Crystal; Case; Method; Remark; Result
amorphous oxide of In and Zn in the atomic ratio 1:3; O atom (bonded to 1 In and 4 Zn at 2.02 to 2.19 Å), undefected host, quenched structure no. 5; r²SCAN with semicore states; "such values missed their lab check; a learned potential made the glass"; quadrupole coupling C_Q of ¹⁷O -2.99 MHz
amorphous In₂O₃; "O atom (bonded to 4 In; 3.11 Å from the defect) at an O vacancy (charge +2; the missing O was bonded to 3 In; nearest metals In at 2.1 Å, In at 2.2 Å, In at 2.5 Å, In at 3.4 Å and In at 3.8 Å)"; r2SCAN; "such values missed their lab check; a learned potential made the glass"; "quadrupole coupling C_Q of ¹⁷O 1.50 MHz; field-gradient asymmetry η 0.72"
amorphous oxide of In and Zn in the atomic ratio 5:1; "O atom (bonded to 2 In and 1 Zn; 3.15 Å from the defect) at an O vacancy holding one H (charge +1; as H on metal; the missing O was bonded to 4 In; nearest metals In at 2.0 Å, In at 2.4 Å, In at 2.4 Å, In at 2.9 Å and In at 3.4 Å)"; r2SCAN; "such values missed their lab check; a learned potential made the glass"; "quadrupole coupling C_Q of ¹⁷O 5.26 MHz; field-gradient asymmetry η 0.49"
amorphous In-Ga-Zn oxide (In:Ga:Zn = 3:1:1); "O atom (bonded to 3 In and 1 Zn; 2.99 Å from the defect) at an O vacancy holding one H (charge +1; as H on metal; the missing O was bonded to 2 In and 1 Ga; nearest metals Ga at 1.8 Å, In at 2.1 Å, In at 2.6 Å, In at 3.2 Å and In at 3.7 Å)"; HSE06 on r²SCAN geometries; "such values missed their lab check; a learned potential made the glass"; quadrupole coupling C_Q of ¹⁷O 2.49 MHz
amorphous In-Ga-Zn-O (In:Ga:Zn = 1:4:1); "O atom (bonded to 1 In and 2 Ga; 3.38 Å from the defect) at an O vacancy (charge 0; the missing O was bonded to 2 Ga and 1 Zn; nearest metals Ga at 1.6 Å, Zn at 1.7 Å, Ga at 2.2 Å, Ga at 2.6 Å and In at 3.3 Å)"; LAK on r²SCAN geometries; "such values missed their lab check; a learned potential made the glass"; quadrupole coupling C_Q of ¹⁷O 4.46 MHz
amorphous oxide of In and Ga in the atomic ratio 2:1; O atom (bonded to 3 In and 1 Ga at 1.97 to 2.32 Å), undefected host, quenched structure no. 5; r²SCAN with semicore states; "such values missed their lab check; a learned potential made the glass"; quadrupole coupling C_Q of ¹⁷O 1.63 MHz
amorphous In-Ga-Zn-O (In:Ga:Zn = 1:3:2); "O atom (bonded to 1 In, 1 Ga and 1 Zn; 3.77 Å from the defect) at interstitial H (charge -1; as H on metal; nearest metals Ga at 1.6 Å, Zn at 2.3 Å, Zn at 2.4 Å, Ga at 2.7 Å and Zn at 3.1 Å)"; r2SCAN; "such values missed their lab check; a learned potential made the glass; usually not the lowest form at this charge"; "quadrupole coupling C_Q of ¹⁷O 6.41 MHz; field-gradient asymmetry η 0.18"
amorphous oxide of In and Ga in the atomic ratio 1:1; "O atom (bonded to 3 In and 1 Ga; 3.42 Å from the defect) at interstitial H (charge -1; as a hydroxyl; nearest metals In at 2.4 Å, Ga at 2.4 Å, Ga at 2.5 Å, Ga at 2.8 Å and Ga at 3.1 Å)"; r2SCAN; "such values missed their lab check; a learned potential made the glass; it may ionize in a larger cell; metals trap two of the electrons, and in HSE06 such forms are almost never as stable as charge +1"; "quadrupole coupling C_Q of ¹⁷O 3.17 MHz; field-gradient asymmetry η 0.52"
amorphous oxide of In and Ga in the atomic ratio 1:5; "O atom (bonded to 3 In; 3.71 Å from the defect) at interstitial H (charge -1; as H on metal; nearest metals Ga at 1.6 Å, Ga at 2.3 Å, Ga at 2.4 Å, Ga at 2.9 Å and In at 3.2 Å)"; r2SCAN; "such values missed their lab check; a learned potential made the glass; usually not the lowest form at this charge"; "quadrupole coupling C_Q of ¹⁷O 4.15 MHz; field-gradient asymmetry η 0.32"
amorphous oxide of In and Ga in the atomic ratio 1:2; "O atom (bonded to 3 In and 1 Ga; 2.70 Å from the defect) at an O vacancy holding one H (charge -1; as H on metal; the missing O was bonded to 3 In and 1 Ga; nearest metals Ga at 1.8 Å, In at 2.2 Å, In at 2.4 Å, In at 2.7 Å and Ga at 2.8 Å)"; r2SCAN; "such values missed their lab check; a learned potential made the glass; metals trap two of the electrons, and in HSE06 such forms are almost never as stable as charge +1; includes a lasting rearrangement of the glass; the sign means little, as η is near 1"; "quadrupole coupling C_Q of ¹⁷O -1.69 MHz; field-gradient asymmetry η 0.96"
amorphous oxide of In and Zn in the atomic ratio 1:2; "O atom (bonded to 3 In; 3.17 Å from the defect) at an O vacancy holding two H (charge +2; as one H on metal and a hydroxyl; the missing O was bonded to 2 In and 2 Zn; nearest metals Zn at 1.9 Å, In at 2.4 Å, Zn at 2.7 Å, In at 2.7 Å and Zn at 3.1 Å)"; r2SCAN; "such values missed their lab check; a learned potential made the glass"; "quadrupole coupling C_Q of ¹⁷O 4.38 MHz; field-gradient asymmetry η 0.68"
amorphous Ga-Zn oxide (Ga:Zn = 5:1); "O atom (bonded to 3 Ga; 3.27 Å from the defect) at interstitial H (charge +1; as a hydroxyl; nearest metals Ga at 2.3 Å, Ga at 2.4 Å, Ga at 2.7 Å, Ga at 2.9 Å and Ga at 3.0 Å)"; HSE06 on r²SCAN geometries; "such values missed their lab check; a learned potential made the glass"; quadrupole coupling C_Q of ¹⁷O 5.93 MHz